{"formula": "isolated system of one neutral zirconium atom and one neutral osmium atom", "case": "lowest electronic state found, relative to the separate atoms", "xc": "scalar-relativistic Hartree-Fock", "remark": "not checked against measurements", "interaction energy at a separation of 0.8 Å [eV]": 631.7, "interaction energy at a separation of 0.9 Å [eV]": 377.7, "interaction energy at a separation of 1 Å [eV]": 227.2}
{"formula": "isolated system of one neutral vanadium atom and one neutral antimony atom", "case": "lowest electronic state found, relative to the separate atoms", "xc": "scalar-relativistic Hartree-Fock", "remark": "not checked against measurements", "interaction energy at a separation of 1.2 Å [eV]": 78.88, "interaction energy at a separation of 1.3 Å [eV]": 53.23, "interaction energy at a separation of 1.4 Å [eV]": 36.37, "interaction energy at a separation of 1.5 Å [eV]": 24.93, "interaction energy at a separation of 1.6 Å [eV]": 17.28, "interaction energy at a separation of 1.8 Å [eV]": 8.506}
{"formula": "isolated system of one neutral lithium atom and one neutral potassium atom", "case": "lowest electronic state found, relative to the separate atoms", "xc": "scalar-relativistic ωB97M-V", "remark": "not checked against measurements", "interaction energy at a separation of 1.2 Å [eV]": 12.31, "interaction energy at a separation of 1.3 Å [eV]": 8.557, "interaction energy at a separation of 1.4 Å [eV]": 6.055, "interaction energy at a separation of 1.5 Å [eV]": 4.376, "interaction energy at a separation of 1.6 Å [eV]": 3.229, "interaction energy at a separation of 1.8 Å [eV]": 1.818}
{"formula": "an isolated pair of neutral S and Ca atoms", "case": "lowest electronic state found, relative to the separate atoms", "xc": "scalar-relativistic CCSD(T)", "remark": "not checked against measurements", "interaction energy at a separation of 0.15 Å [eV]": 11148.8, "interaction energy at a separation of 0.2 Å [eV]": 6396.4, "interaction energy at a separation of 0.25 Å [eV]": 4073.9, "interaction energy at a separation of 0.3 Å [eV]": 2807.6, "interaction energy at a separation of 0.35 Å [eV]": 1932.6, "interaction energy at a separation of 0.4 Å [eV]": 1365.9}
{"formula": "an isolated pair of neutral Te and I atoms", "case": "lowest electronic state found, relative to the separate atoms", "xc": "scalar-relativistic CCSD(T)", "remark": "not checked against measurements", "interaction energy at a separation of 2.4 Å [eV]": -1.425}
{"formula": "an isolated pair of neutral Mg and Cu atoms", "case": "lowest electronic state found, relative to the separate atoms", "xc": "scalar-relativistic CCSD(T)", "remark": "not checked against measurements", "interaction energy at a separation of 0.45 Å [eV]": 938.6, "interaction energy at a separation of 0.5 Å [eV]": 689.7, "interaction energy at a separation of 0.6 Å [eV]": 396.2, "interaction energy at a separation of 0.7 Å [eV]": 241.6, "interaction energy at a separation of 0.8 Å [eV]": 147.2, "interaction energy at a separation of 0.9 Å [eV]": 88.34}
{"formula": "an isolated pair of neutral Mo and In atoms", "case": "lowest electronic state found, relative to the separate atoms", "xc": "scalar-relativistic MP2", "remark": "not checked against measurements; less sure, as one determinant describes the pair poorly", "interaction energy at a separation of 1.6 Å [eV]": 20.55}
{"formula": "isolated system of one neutral potassium atom and one neutral tellurium atom", "case": "lowest electronic state found, relative to the separate atoms", "xc": "scalar-relativistic MP2", "remark": "not checked against measurements", "interaction energy at a separation of 2 Å [eV]": 4.005, "interaction energy at a separation of 2.2 Å [eV]": 1.048, "interaction energy at a separation of 2.4 Å [eV]": -0.552, "interaction energy at a separation of 2.6 Å [eV]": -1.363}
{"formula": "an isolated pair of neutral Ne and P atoms", "case": "lowest electronic state found, relative to the separate atoms", "xc": "scalar-relativistic CCSD(T)", "remark": "not checked against measurements", "interaction energy at a separation of 0.35 Å [eV]": 997.4, "interaction energy at a separation of 0.4 Å [eV]": 719.5, "interaction energy at a separation of 0.45 Å [eV]": 540.4, "interaction energy at a separation of 0.5 Å [eV]": 421.0, "interaction energy at a separation of 0.6 Å [eV]": 261.3, "interaction energy at a separation of 0.7 Å [eV]": 150.0}
{"formula": "isolated system of one neutral phosphorus atom and one neutral iridium atom", "case": "lowest electronic state found, relative to the separate atoms", "xc": "scalar-relativistic MP2", "remark": "not checked against measurements", "interaction energy at a separation of 0.5 Å [eV]": 1623.6, "interaction energy at a separation of 0.6 Å [eV]": 896.6, "interaction energy at a separation of 0.7 Å [eV]": 529.9, "interaction energy at a separation of 0.8 Å [eV]": 323.5}
{"formula": "isolated system of one neutral iron atom and one neutral barium atom", "case": "lowest electronic state found, relative to the separate atoms", "xc": "scalar-relativistic r2SCAN", "remark": "not checked against measurements", "interaction energy at a separation of 0.7 Å [eV]": 667.4, "interaction energy at a separation of 0.8 Å [eV]": 401.6, "interaction energy at a separation of 0.9 Å [eV]": 239.8, "interaction energy at a separation of 1 Å [eV]": 144.2, "interaction energy at a separation of 1.1 Å [eV]": 88.04, "interaction energy at a separation of 1.2 Å [eV]": 54.21}
{"formula": "isolated system of one neutral vanadium atom and one neutral lead atom", "case": "lowest electronic state found, relative to the separate atoms", "xc": "scalar-relativistic PBE0", "remark": "not checked against measurements", "interaction energy at a separation of 0.3 Å [eV]": 10477.4, "interaction energy at a separation of 0.35 Å [eV]": 6989.0, "interaction energy at a separation of 0.4 Å [eV]": 4775.7, "interaction energy at a separation of 0.45 Å [eV]": 3377.0, "interaction energy at a separation of 0.5 Å [eV]": 2459.0, "interaction energy at a separation of 0.6 Å [eV]": 1361.6}
{"formula": "isolated system of one neutral strontium atom and one neutral molybdenum atom", "case": "lowest electronic state found, relative to the separate atoms", "xc": "scalar-relativistic CCSD(T)", "remark": "not checked against measurements", "interaction energy at a separation of 0.9 Å [eV]": 313.5, "interaction energy at a separation of 1 Å [eV]": 200.4, "interaction energy at a separation of 1.1 Å [eV]": 128.7, "interaction energy at a separation of 1.2 Å [eV]": 83.62, "interaction energy at a separation of 1.3 Å [eV]": 55.03, "interaction energy at a separation of 1.4 Å [eV]": 36.02}
{"formula": "isolated system of one neutral zirconium atom and one neutral technetium atom", "case": "lowest electronic state found, relative to the separate atoms", "xc": "scalar-relativistic LDA", "remark": "not checked against measurements", "interaction energy at a separation of 0.3 Å [eV]": 10305.2, "interaction energy at a separation of 0.35 Å [eV]": 6978.9, "interaction energy at a separation of 0.4 Å [eV]": 4965.9, "interaction energy at a separation of 0.45 Å [eV]": 3485.2, "interaction energy at a separation of 0.5 Å [eV]": 2498.6, "interaction energy at a separation of 0.6 Å [eV]": 1394.9}
{"formula": "isolated system of one neutral manganese atom and one neutral yttrium atom", "case": "lowest electronic state found, relative to the separate atoms", "xc": "scalar-relativistic ωB97M-V", "remark": "not checked against measurements", "interaction energy at a separation of 0.6 Å [eV]": 906.3, "interaction energy at a separation of 0.7 Å [eV]": 528.9, "interaction energy at a separation of 0.8 Å [eV]": 301.3, "interaction energy at a separation of 0.9 Å [eV]": 174.4, "interaction energy at a separation of 1 Å [eV]": 103.8, "interaction energy at a separation of 1.1 Å [eV]": 63.06}
{"formula": "an isolated pair of neutral Fe and Rb atoms", "case": "lowest electronic state found, relative to the separate atoms", "xc": "scalar-relativistic CCSD(T)", "remark": "not checked against measurements", "interaction energy at a separation of 0.8 Å [eV]": 304.2, "interaction energy at a separation of 0.9 Å [eV]": 180.4, "interaction energy at a separation of 1 Å [eV]": 112.1, "interaction energy at a separation of 1.1 Å [eV]": 71.05, "interaction energy at a separation of 1.2 Å [eV]": 45.69, "interaction energy at a separation of 1.3 Å [eV]": 29.73}